Computed values

Task: estimate the optB88-vdW//rev-vdW-DF2 result for the reaction CH3CH2OH* + I* → CH3CH2O* + HI* on Mo(110) (remark: the same calculation in rev-vdW-DF2 missed its lab check).
Answer: activation barrier from the separately adsorbed reactants 1.19 eV